Calculated properties

boron atom in an interstitial hole at the Σ5 (310)[001] symmetric tilt coincidence-site-lattice boundary in CsCl-structure RhAl, solute coverage of one atom per 0.84 nm²
functional: DFT-PBEsol
remark: not checked against measurements
segregation energy at the most stable site, relative to an interstitial site in bulk RhAl (negative = favourable): -4.69 eV